DFT results

Calculations on NdPd2Si2 (neodymium palladium silicide) in I4/mmm, no. 139 with r2SCAN yield a partial DOS of Nd 5d states at EF per eV and Nd atom of 0.60, a partial DOS of Pd 4d states at EF per eV and Pd atom of 0.31 and a partial DOS of Si 3p states at EF per eV and Si atom of 0.32.